Computed values

With DD-PBE0 on HSE06 geometries, we obtain for N on O's site next to interstitial F in bixbyite In2O3 [Ia-3] (charge -1, spin 1/2, about C1 symmetry, nucleus: In with 1 N at 2.13 Å and 5 O at 2.18 to 2.23 Å, 2.13 Å from the atom with the most spin) (remark: a lower, rearranged state exists) an e²Qq/h of ¹¹⁵In of -205 MHz and a Voronoi spin population of the atom of -0.007 electrons.
Calculations on the Mg_{Zn}–O_{i} pair in ZnGaInO4 [P2/m] (Ga and Zn ordered in rows, charge +1, spin 1/2, about Cs symmetry, nucleus: In with 6 O at 2.08 to 2.24 Å, 2.23 Å from the atom with the most spin, mean of 2 alike) with PBEsol on HSE06 geometries yield an e²Qq/h of ¹¹⁵In of 187 MHz and a Voronoi spin population of the atom of -0.001 electrons.